| Crystal | Symmetry | Case | Theory | Energy relative to the unstrained structure [meV atom⁻¹] | Average in-plane stress (tensile positive) [GPa] |
|---|---|---|---|---|---|
| cubic SrTiO3 | Pm-3m | +2.4% biaxial strain in the (110) plane | MS2 | 14.81 | 8.372 |